First-principles data

- Ir(CH2CHCH2)(CO)2 adsorbed on Si-terminated IrSi(011) (axes b < a < c): r2SCAN+rVV10//rev-vdW-DF2 (remark: the same calculation in rev-vdW-DF2 missed its lab check) formation energy taking Ir(s), CH4(g), H2O(g) and H2(g) as the reference states 5.32 eV
- low-density amorphous structure of InGaZnO4 at 5.53 grams per cubic centimetre, Zn atom (neighbours O at 1.92, 1.92, 1.92 and 2.27 Å; nearest metal Ga at 3.09 Å; 2.8 Å from the defect) at interstitial H (charge +1; as a hydroxyl; nearest metals In at 2.6 Å, In at 2.6 Å, Zn at 2.8 Å, Ga at 3.0 Å and Ga at 3.0 Å): r²SCAN (remark: not checked against measurements; a learned potential made the glass; without the cell's charged background, about 0.2 eV higher per unit of positive charge; with the core hole its sign may differ) initial-state ΔBE(Zn 1s) vs. the Zn mean in the defect-free film 0.31 eV, initial-state ΔBE(Zn 1s) vs. the same atom without the defect 0.63 eV